DFT results

We ran MACE-MPA-0 (machine-learned potential) on Al_As[0] in ordered Ga0.5Al0.5As0.5Sb0.5 (space group R3m) (28-atom cell, chemical potentials of the pure elements) and found that its E_f is 2.01 eV.
When V_Ge[0] in spinel GeMg2O4 (28-atom cell, chemical potentials of the pure elements) is calculated with MACE-MPA-0 (machine-learned potential) (remark: doubtful: the cell, or its vacuum, may be too small for this result), the E_f is 11.26 eV.